DFT results

formula & symmetry & case & theory & remark & result \\
\hline
Ga$_7$P$_5$Sb$_2$ & R3m, no. 160 & +0.75% equibiaxial strain in (10$\bar{1}$0) & PBEsol & - & E$_{strained}$ − E$_{unstrained}$ 0.809 meV/atom; mean in-plane normal stress in the tension-positive convention 0.947 GPa \\
PbSnTeSe & Pmm2, no. 25 & -1% uniaxial deformation along [100] & r2SCAN & - & E$_{strained}$ − E$_{unstrained}$ 0.456 meV/atom; uniaxial stress (+ tensile, − compressive) -0.471 GPa \\
Ag$_2$TeCl$_6$ & R$\bar{3}$, no. 148 & -0.5% equibiaxial strain in (11$\bar{2}$0) & PET-OMAD-S+D3(BJ) (machine-learned potential) & - & E$_{strained}$ − E$_{unstrained}$ 0.103 meV/atom; mean in-plane normal stress in the tension-positive convention -0.152 GPa \\
Ga$_2$TeS & P$\bar{3}$m1, no. 164 & -0.8% uniaxial deformation along [1$\bar{1}$00] & rev-vdW-DF2 & - & E$_{strained}$ − E$_{unstrained}$ 0.350 meV/atom; uniaxial stress (+ tensile, − compressive) -0.537 GPa \\
MnFeCo$_3$PtNi$_2$ & P2/m, no. 10 & +1.2% equibiaxial strain in (001) & PET-OMat-S (machine-learned potential) & - & E$_{strained}$ − E$_{unstrained}$ 3.667 meV/atom; mean in-plane normal stress in the tension-positive convention 4.014 GPa \\
Cu$_2$CdHfSe$_4$ & I$\bar{4}$2m, no. 121 & +1% strain along [001], no Poisson relaxation & r2SCAN & - & E$_{strained}$ − E$_{unstrained}$ 0.523 meV/atom; uniaxial stress (+ tensile, − compressive) 0.774 GPa \\
InGa$_6$P$_3$As$_4$ & R3m, no. 160 & +3% equibiaxial strain in (0001) & GFN1-xTB (tight binding) & - & E$_{strained}$ − E$_{unstrained}$ 16.14 meV/atom; mean in-plane normal stress in the tension-positive convention 3.504 GPa \\
Ta$_4$Os$_2$NiPdSn$_4$ & I$\bar{4}$, no. 82 & +3% equibiaxial strain in (001) & PBEsol & - & E$_{strained}$ − E$_{unstrained}$ 27.89 meV/atom; mean in-plane normal stress in the tension-positive convention 7.588 GPa \\
Cd$_3$Zn$_3$S$_2$Se$_4$ & Pm, no. 6 & +1.6% equibiaxial strain in (001) & Stillinger-Weber (force field) & - & E$_{strained}$ − E$_{unstrained}$ 5.098 meV/atom; mean in-plane normal stress in the tension-positive convention 2.100 GPa \\
In$_2$Ga$_2$PSb$_3$ & P3m1, no. 156 & (0001) biaxial strain, ε$_∥$ = -2.4%, ε$_⊥$ = 0 & r2SCAN & - & E$_{strained}$ − E$_{unstrained}$ 13.84 meV/atom; mean in-plane normal stress in the tension-positive convention -3.216 GPa \\
Zr$_4$Au$_4$AlGa$_3$ & P$\bar{4}$3m, no. 215 & +1% uniaxial deformation along [001] & LDA+SOC & - & E$_{strained}$ − E$_{unstrained}$ 0.719 meV/atom; uniaxial stress (+ tensile, − compressive) 1.164 GPa \\
RuAl$_2$ & I4/mmm, no. 139 & +2% uniaxial deformation along [110] & SCAN & - & E$_{strained}$ − E$_{unstrained}$ 5.256 meV/atom; uniaxial stress (+ tensile, − compressive) 6.156 GPa \\
CdBr$_2$ (cadmium bromide) & - & 2D sheet, uniaxially strained in-plane by -1%, normal to a shortest lattice vector & r2SCAN & - & E$_{strained}$ − E$_{unstrained}$ 0.518 meV/atom; 2D uniaxial stress σ (positive in tension) -0.270 N/m \\
γ-brass Au$_9$In$_4$ & - & +3% equibiaxial strain in (001) & PET-OMat-S (machine-learned potential) & - & E$_{strained}$ − E$_{unstrained}$ 4.122 meV/atom; mean in-plane normal stress in the tension-positive convention 1.123 GPa \\
Cs2SiH6 & Fm-3m & +2% uniaxial strain along [001] & MS2 & - & E$_{strained}$ − E$_{unstrained}$ 0.172 meV/atom; uniaxial stress (+ tensile, − compressive) 0.436 GPa \\
Zr$_2$PtS$_6$ & P$\bar{3}$1m, no. 162 & -1% equibiaxial strain in (0001) & LDA & - & E$_{strained}$ − E$_{unstrained}$ 1.749 meV/atom; mean in-plane normal stress in the tension-positive convention -1.309 GPa \\
VCo$_3$ & P6$_3$/mmc, no. 194 & -3% equibiaxial strain in (10$\bar{1}$0) & MEAM (force field) & - & E$_{strained}$ − E$_{unstrained}$ 19.08 meV/atom; mean in-plane normal stress in the tension-positive convention -9.355 GPa \\
V5Al4 & I4/mmm & +1% biaxial strain in the (110) plane, other dimensions held & MACE-MPA-0 (machine-learned potential) & - & E$_{strained}$ − E$_{unstrained}$ 2.274 meV/atom; mean in-plane normal stress in the tension-positive convention 2.510 GPa \\
CaWO$_4$ (calcium tungstate) & I4$_1$/a, no. 88 & -3% uniaxial deformation along [001] & r2SCAN & - & E$_{strained}$ − E$_{unstrained}$ 4.853 meV/atom; uniaxial stress (+ tensile, − compressive) -3.769 GPa \\
MnTeS2 & R-3m & -2% biaxial strain in the (0001) plane & LDA & - & E$_{strained}$ − E$_{unstrained}$ 8.296 meV/atom; mean in-plane normal stress in the tension-positive convention -3.711 GPa \\
CuInSe$_2$ (copper indium diselenide) & R$\bar{3}$m, no. 166 & (0001) biaxial strain, ε$_∥$ = +3%, ε$_⊥$ = 0 & HISS & - & E$_{strained}$ − E$_{unstrained}$ 18.73 meV/atom; mean in-plane normal stress in the tension-positive convention 4.620 GPa \\
SrTaNO$_2$ & Ima2, no. 46 & -4.5% equibiaxial strain in (001) & PBEsol & - & E$_{strained}$ − E$_{unstrained}$ 71.94 meV/atom; mean in-plane normal stress in the tension-positive convention -17.84 GPa \\
PtLi$_7$ & Fm$\bar{3}$m, no. 225 & +3% equibiaxial strain in (001) & r2SCAN & - & E$_{strained}$ − E$_{unstrained}$ 1.504 meV/atom; mean in-plane normal stress in the tension-positive convention 0.393 GPa \\
Rb$_3$RhO$_4$ & I4/mmm, no. 139 & -2% uniaxial deformation along [100] & PET-OMat-S (machine-learned potential) & - & E$_{strained}$ − E$_{unstrained}$ 1.602 meV/atom; uniaxial stress (+ tensile, − compressive) -1.234 GPa \\
PdPt$_3$Si$_4$ & P$\bar{1}$, no. 2 & -3% uniaxial deformation along [100] & SevenNet-0 (machine-learned potential) & - & E$_{strained}$ − E$_{unstrained}$ 3.903 meV/atom; uniaxial stress (+ tensile, − compressive) -2.797 GPa \\
MgZnO2 & C2/m & +1.5% biaxial strain in the (001) plane & rigid-ion Morse (force field) & - & E$_{strained}$ − E$_{unstrained}$ 4.565 meV/atom; mean in-plane normal stress in the tension-positive convention 5.112 GPa \\
ZrPt4Au4 & I4/mmm & +0.75% shear strain between [100] and [001] & PET-OMat-S (machine-learned potential) & - & E$_{strained}$ − E$_{unstrained}$ 0.167 meV/atom; shear stress τ 0.431 GPa \\
Ba$_2$IrPtIn$_4$ & Amm2, no. 38 & +2% uniaxial deformation along [010] & PET-OMat-S (machine-learned potential) & - & E$_{strained}$ − E$_{unstrained}$ 0.928 meV/atom; uniaxial stress (+ tensile, − compressive) 0.557 GPa \\
BaIn$_2$O$_4$ & P2$_1$/m, no. 11 & +0.8% equibiaxial strain in (100) & r2SCAN & - & E$_{strained}$ − E$_{unstrained}$ 1.043 meV/atom; mean in-plane normal stress in the tension-positive convention 1.555 GPa \\
tetragonal magnesium fluoride & - & (110) biaxial strain, ε$_∥$ = +3%, ε$_⊥$ = 0 & r2SCAN & - & E$_{strained}$ − E$_{unstrained}$ 15.63 meV/atom; mean in-plane normal stress in the tension-positive convention 7.154 GPa \\
Hf3PbO & Cmcm & -3% biaxial strain in the (010) plane & PBEsol & doubtful & E$_{strained}$ − E$_{unstrained}$ 10.42 meV/atom \\
LaAlF$_6$ & Fm$\bar{3}$m, no. 225 & -2% uniaxial deformation along [110] & CHGNet 0.3.0 (machine-learned potential) & - & E$_{strained}$ − E$_{unstrained}$ 0.342 meV/atom; uniaxial stress (+ tensile, − compressive) -0.342 GPa \\